First-principles data

Al/Ir-terminated IrAl(110) with one Ir atom 0.3 Å below the surface replaced by Nb; rev-vdW-DF2; signed vertical distance of Nb above the clean slab's top atoms: -0.06 Å; off-site displacement of Nb: 0.20 Å; nearest-neighbor Nb–Ir distance: 2.68 Å; nearest-neighbor Nb–Al distance: 2.77 Å; Bader effective charge of Nb: 0.75 e; max. host atom displacement: 0.34 Å
Mg in place of Zn paired with Mg in place of Zn at the 180° domain wall on (21-30) in wurtzite ZnO, an IDB* with a kink every 2½ cells, whose step moves those kinks, charge 0, defect at (0.333, 0.667, 0) and (-0.667, -0.333, 0) of the non-polar parent's cell, one defect per 89 Å² of wall; PBEsol on r²SCAN+rVV10 geometries (remark: not checked against measurements); trapping energy of the defect at the domain wall, positive if attractive: 0.027 eV; absolute difference in defect energy between the two domains: 0.001 eV
amorphous indium zinc oxide with an atomic In:Zn ratio of 1:3, Zn atom (bonded to 5 O; 3.91 Å from the defect) at an O vacancy holding one H (charge -1; as H on metal; the missing O was bonded to 2 In and 2 Zn; nearest metals Zn at 2.1 Å, In at 2.2 Å, In at 2.3 Å, Zn at 2.8 Å and Zn at 3.0 Å); r2SCAN meta-GGA (remark: not checked against measurements; a learned potential made the glass; it may ionize in a larger cell; metals trap two of the electrons, and in HSE06 such forms are almost never as stable as charge +1; without the cell's charged background, about 0.2 eV higher per unit of positive charge; with the core hole its sign may differ); Zn 1s binding energy shift in the initial-state approximation, relative to the Zn mean in the pristine film: 0.02 eV; defect-induced initial-state shift in the Zn 1s binding energy of the same atom: -0.15 eV
beta-Ga2O3 (C2/m), Be on Ga's site next to Sn on Ga's site, in its lowest form at each charge; HSE06 hybrid DFT (remark: not checked against measurements); lowest principal elastic dipole moment at charge 0 (positive sign: defect expands the lattice): -2.5 eV; P_2 (q = 0), elastic dipole tensor eigenvalue with P_1 ≤ P_2 ≤ P_3 (positive for expansion): -1.6 eV; largest principal value of the elastic dipole tensor in charge state 0 (positive for lattice expansion): -0.7 eV
interstitial hydrogen in amorphous indium tin oxide (In:Sn = 9:1), Δμ = 0 relative to ½H₂, E_F = CBM, sample 3 with 153 atoms; HISS (remark: a learned potential made the glass; not checked against measurements; includes a lasting rearrangement of the glass); formation energy E_f at the most favorable site for OH with two neighboring trapped electrons at charge -1: 0.42 eV
bare NiSi(010), in the setting Pnma, whose b is the shortest axis, B atom (bonded to 3 C, and to Si and Ni of the surface) of intact adsorbed BMe3, coverage 0.89 per nm²; PBEsol ΔSCF on r²SCAN+rVV10 geometries (remark: its lab check passed, but had no case like this; the thin slab distorts; the surface is metastable, as it has a lower form); E_B(B 1s) (E_F = 0, calibrated to one experimental line): 189.51 eV
a single Sn adatom at a B step (with a triangular microfacet) of Ag(111); transition-state theory on RPBE with r²SCAN+rVV10's prefactor (remark: the same calculation in r2SCAN+rVV10 missed its lab check on barriers; the adatom is metastable, as it's lower once it enters or rearranges the surface); edge-diffusion jump rate per path along the base of the step at 25 °C: 4.9e+07 s⁻¹; edge-diffusion jump rate per path along the base of the step at 100 °C: 4e+08 s⁻¹; edge-diffusion jump rate per path along the base of the step at 250 °C: 4.3e+09 s⁻¹; edge-diffusion jump rate per path along the base of the step at 400 °C: 1.6e+10 s⁻¹
amorphous In-Zn oxide (In:Zn = 5:1), Zn atom (neighbours O at 1.97, 2.02, 2.04 and 2.11 Å; nearest metal In at 3.12 Å), defect-free, quenched sample 5; HSE06 ΔSCF on r²SCAN geometries (remark: not checked against measurements; a learned potential made the glass); Zn 2p core-level binding energy shift relative to the Zn average in the defect-free film: 0.48 eV
amorphous gallium zinc oxide with an atomic Ga:Zn ratio of 5:1, O atom (of a hydroxyl; neighbours Ga at 1.89 Å (which has 4 O), Ga at 2.10 Å (6 O); H at 0.967 Å; 0.97 Å from the defect) at interstitial H (charge -1; as a hydroxyl; nearest metals Ga at 2.4 Å, Ga at 2.5 Å, Ga at 2.8 Å, Ga at 3.0 Å and Ga at 3.2 Å); r2SCAN meta-GGA (remark: such values missed their lab check; a learned potential made the glass; metals trap two of the electrons; includes a lasting rearrangement of the glass; the sign means little, as η is near 1); ¹⁷O quadrupole coupling C_Q (eQV_zz/h): 7.27 MHz; quadrupolar asymmetry parameter η_Q: 0.82
unsupported (110) slab of rutile TiO₂ (space group P42/mnm) containing 6 cation layers, Nd-doped on Ti sites in a 2×1 cell, 2 Nd and 1 O vacancy per 38 Å² cell, bare, dopants in the outermost cation layer; PBEsol on r²SCAN+rVV10 geometries (remark: the same calculation in r2SCAN+rVV10 missed its lab check); segregation energy relative to the film midplane, with E_seg < 0 meaning segregation is favourable: -0.204 eV per Nd
the reaction SiCl2F* → SiCl2* + F* on Co/Si-terminated CoSi2(110); r²SCAN+rVV10//rev-vdW-DF2 (remark: not checked against measurements); reaction energy at infinite separation of the adsorbed species: 0.29 eV
Na-substituted SrHfO₃ perovskite (2 Na replacing Sr, 1 O vacancy, 8-f.u. cell), most stable configuration found, fully relaxed, Pm symmetry, pseudocubic a ≤ b ≤ c, clamped single-domain values at 0 K; DFT (PBEsol) (remark: the same calculation in r2SCAN+rVV10 missed its lab check); smallest principal value of the zero-frequency dielectric tensor: 23.8; middle eigenvalue of the static dielectric tensor: 29.2; ε_static (largest eigenvalue): 30.5
cubic diamond (carbon), (S_C–Hᵢ) defect complex, M_tot = 0 μ_B at q = +1, M_tot = 1 μ_B at q = 0; DD-r²SCAN (remark: such values missed their lab check); emission FWHM at 0 K for electron capture in charge state +1: 0.31 eV; photoluminescence linewidth at 0 K for recombination of a valence-band hole with the defect in charge state 0: 0.46 eV
a 3-atom Ta cluster on bare RuO2(110), lowest form found, including any reaction with the surface; RPBE (remark: the same calculation in r2SCAN+rVV10 missed its lab check; an atom lies within the surface; it reacts with the surface, and a lower structure may well be missing; the slab's magnetism may be an artefact); binding energy per atom relative to isolated adatoms (positive = bound): 0.00 eV
clean Mo(110), one impact of a neutral 25 eV Ne atom, incidence along the surface normal, lateral distance 0.87 Å to an Mo atom at the top and 0.84 Å to an Mo atom 2.1 Å below the top, slab temperature 0 K; r²SCAN molecular dynamics (remark: not checked against measurements; one trajectory, not a mean); final number of broken substrate bonds: 0.00
nitrogen interstitial close to the amorphous Al₂O₃/amorphous InGaZnO₄ interface, 1.1 Å into the amorphous InGaZnO4 from interface 1, bonded to 1 Ga + 2 O at charge +3, bonded to 1 Al + 1 Ga + 1 O + 1 Zn at charge -1; r2SCAN meta-GGA (remark: one site in one model; one charge is only metastable; the glass itself may hold the carrier; the same calculation in HSE06 missed its lab check); (0/-1) charge transition level above the VBM of amorphous InGaZnO₄: 1.93 eV
amorphous gallium zinc oxide with an atomic Ga:Zn ratio of 1:5, O atom (neighbours Ga at 1.89 Å (which has 5 O), Zn at 1.90 Å (4 O), Zn at 1.94 Å (4 O); 3.25 Å from the defect) at an O vacancy holding two H (charge 0; as two H on metals; the missing O was bonded to 1 Ga and 3 Zn; nearest metals Zn at 1.6 Å, Ga at 2.0 Å, Zn at 2.2 Å, Zn at 2.3 Å and Ga at 3.3 Å); r²SCAN ΔSCF (remark: not checked against measurements; a learned potential made the glass); O 1s core-level binding energy shift relative to the O average in the defect-free film: -0.35 eV
heterostructure of monolayer PtSe₂ on polar monolayer CuBiP₂S₆, PtSe₂ on the polar layer's Cu-bearing face, √3×√3 on 1×1 cells twisted by 30°, polar layer strained to fit with its dipole pointing at the interface; r²SCAN+rVV10 (remark: not checked against measurements); interlayer binding energy: 17.86 meV Å⁻²; interlayer distance between facing atomic planes: 3.050 Å; step in the planar-averaged electrostatic potential, upper vacuum minus lower: 0.261 V; 2D electron density gained by PtSe₂ from the polar layer: 2.51 ×10¹² cm⁻²
an O vacancy near the interface of amorphous SiO2 on β-Ga2O3(-201), 6.1 Å into the β-Ga2O3 from interface 2, at a site bonded to 4 Ga; r2SCAN meta-GGA (remark: one site in one model; a metastable level in HSE06; not converged with the cell's size; an unsure charge correction; the same calculation in HSE06 missed its lab check); (+2/+1) charge transition level above the VBM of β-Ga₂O₃: 2.60 eV
HZO (HfZrO₄) (Pc), (Mg_Hf–W_Hf) defect complex, polar orthorhombic phase, Hf and Zr in alternate (001) planes, charge -1, spin 1/2, about C1 symmetry, nucleus: O with 1 W at 1.92 Å and 2 Zr at 2.11 to 2.19 Å, 1.92 Å from the atom with the most spin; r²SCAN on HSE06 geometries (remark: in a test radical the isotropic part was over 25% off the all-electron value); Fermi contact hyperfine coupling a_iso of ¹⁷O: 0.17 MHz; electron–nuclear dipolar coupling constant T for ¹⁷O (A∥ = A_iso + 2T): -4.08 MHz
diffusion of the pair of substitutional Si and a vacancy on Al sites along the coincidence interface of Al3Sc(111) with Ta-terminated WC-type TaN(0001), matched at 1:4 surface cells, rotated by 0°, TaN strained by -1.6% and -1.6%; RPBE (remark: the same calculation in r2SCAN missed its lab check; an idealized interface); point-defect segregation energy from bulk Al₃Sc (negative if exothermic): 0.00 eV
vacant O site with H and F introduced, near the interface of amorphous Al₂O₃ on amorphous SiO₂, depth in a-Al₂O₃ = 1.2 Å, relative to interface 1; HSE06 hybrid DFT (remark: one site in one model); total spin magnetic moment (q = 0): 0.00 μ_B
clean Pt(111), B atom (in B2H3; bonded to 2 H and B, and to 2 Pt of the surface; one of 2 alike) of reacted B2H6 (split into B2H3 (on Pt) and 3 × H (on Pt)), surface coverage 0.94 nm⁻²; r²SCAN ΔSCF on r²SCAN+rVV10 geometries (remark: its lab check passed, but had no case like this; other products may be lower); E_B(B 1s) (E_F = 0, calibrated to one experimental line): 188.79 eV
SiClOCH(CH₃)₂ on the Si/Ti-terminated (0001) surface of Ti₅Si₃; optB88-vdW//rev-vdW-DF2 (remark: the same calculation in rev-vdW-DF2 missed its lab check; the program warned about an electronic state); formation energy against CH₄(g), H₂O(g), SiH₄(g), HCl(g) and H₂(g): -1.98 eV
non-crystalline SiO₂ with 4.1 surface OH per nm², reaction O-H* + O-SnCl3* → (O)2SnCl2* + HCl (later ligand exchange; following O-H* + SnCl4 → O-SnCl3* + HCl; the grafted Sn is bonded to one O and one OH of the surface), 1.45 nm² supercell; HSE06-D3(BJ)//r²SCAN+rVV10 (remark: not checked against measurements; one patch of a glass that a learned potential made); ΔE to the non-interacting products (reaction energy): 0.88 eV; reaction energy ΔE before by-product desorption, products adsorbed: 0.49 eV; energy cost of desorbing the gaseous product from the surface: 0.39 eV
cubic yttria (Ia-3), Caᵢ, at the energy minimum of the migration path; HSE06 hybrid DFT (remark: not checked against measurements); charge-state +2 relaxation volume, Fermi level pinned to the valence band edge: 10.8 Å^3; relaxation volume for q = +2, E_F at the CBM: 20.0 Å^3
cubic scandium trialuminide (Al₃Sc) (Pm-3m), L12 structure, P = 4 GPa held constant, [111] uniaxial tension, other stresses relaxed, stress and strain zeroed at the hydrostatic state; r2SCAN meta-GGA (remark: past the first instability in r2SCAN); smallest Christoffel matrix eigenvalue ρv² over all directions at 17.5% tensile strain: 8.2 GPa
As dangling bond (backed by two Ga and one As) with added NH2 near the interface of Al2O3 on As-terminated GaAs(001), bottom As-terminated (001) GaAs/Al₂O₃ interface #2, site 1.2 Å into GaAs; r2SCAN meta-GGA (remark: one site in one model; the passivant also bonds to other atoms; this method missed its lab check); equilibrium N-H bond length, charge state 0: 1.020 Å; ν̃_harm(N-H), charge state 0: 3387 cm-1; fundamental N-H stretch frequency (anharmonic), charge state 0: 3212 cm-1; harmonic ν(N-D) at q = 0: 2475 cm-1; anharmonic N-D stretch wavenumber at charge state 0: 2381 cm-1
the aqueous equilibrium [Ce(H2O)8]³⁺ + P2O7⁴⁻ ⇌ [Ce(P2O7)(H2O)6]⁻ + 2 H2O, ligand, in any protonation state: pyrophosphate; ωB97M-V/C-PCM//B3LYP-D4 with no outer waters (remark: the same calculation in ωB97M-V/SMD missed its lab check); binding constant expressed as log10 K at 25 °C: 51.4
intralayer Fe interstitial in free-standing monolayer 1T-PtSe₂; dielectric-dependent range-separated hybrid r²SCAN; equilibrium charge state at midgap: 0.00 e; q_max (stable charge states): 1 e; minimum stable defect charge q_min: -1 e
amorphous multicomponent oxide with In, Ga and Zn cations in a mole ratio of 1:1:2, O atom (of those within 4 Å) whose 1s level changes most at an O vacancy (charge 0); HSE06 on r²SCAN geometries (remark: such values missed their lab check; a learned potential made the glass; some sites may ionize in a larger cell; some sites aren't minima in HSE06; some sites include a lasting rearrangement of the glass); mean abs(C_Q) of ¹⁷O over 3 sites coordinated by 1 In, 1 Ga and 1 Zn: 5.32 MHz; mean abs(C_Q) of ¹⁷O over 7 sites coordinated by 1 In, 1 Ga and 2 Zn: 2.99 MHz
hydroxylated α-Al2O3(0001), with 5.1 terminal OH and 5.1 bridging OH per nm², N atom (in C4H13N2Si; bonded to 2 C and Si; accepting an H bond from O) of the adsorbed product of the step O-H* + SiH(NMe2)3 → O-SiH(NMe2)2* + HNMe2, coverage 0.73 per nm²; PBEsol ΔSCF on r²SCAN+rVV10 geometries (remark: not checked against measurements; the product may have lower forms); N 1s CLS (ref.: N bonded to 2 C and Si in SiH(NMe2)3 gas): 0.13 eV